## Mo(110) surface with a 1/2 ML (2×1) oxygen overlayer in threefold sites, C atom (bonded to 3 H and C) of intact adsorbed butanal, adsorbed at a surface density of 0.89 × 10¹⁴ per cm²
RPBE ΔSCF on r2SCAN+rVV10 geometries results
remark: not checked against measurements; the hole is probably overscreened in this small cell
core-level C 1s binding-energy shift (relative to C bonded to 3 H and C in gaseous butanal, after adding the adsorbate-free surface's work function): -0.99 eV

## polar orthorhombic (Pca21) ZrO2 with Be on 3.12% of the cation sites and compensating vacancies on 1.56% of the O sites, (001) film at -2% biaxial strain, one quasi-random Zr31BeO63 cell, single domain, axis 1 the long one and 3 along the polarization as counted from fluorite
DFT-PBEsol results
remark: not checked against measurements
elastic constant C44: 77 GPa
elastic constant C55: 79 GPa
elastic constant C66: 121 GPa